alpha-tungstic oxide (P4/nmm) was studied in r2SCAN meta-GGA (remark: doubtful: it includes the strain energy of another functional's geometry), where its total-energy difference E − E_Pbcm equals 8.60 meV/atom.

Within optB88-vdW, cubic PbO (plumbous oxide) (Fm-3m) is found to have a total-energy difference E − E_Pbcm of 79.57 meV/atom.